DFT results

An O atom (in C5H10O2; bonded to C, and to Si of the surface) of reacted tBuCOOH (turned into C6H13O2 (with CH3 from the slab, on Si)) on α-cristobalite SiO2(101) with 2.4 OSiMe3 and 2.4 OH per nm² (coverage 0.61 per nm²) was studied in HSE06 ΔSCF on r2SCAN+rVV10 geometries (remark: its lab check passed, but had no case like this; one of several forms of this termination; other products may be lower), where its oxygen 1s ionisation energy referred to the adsorbate-free surface's vacuum level after calibration against a single measured line equals 536.95 eV and its O 1s BE shift from the substrate signal equals -0.28 eV.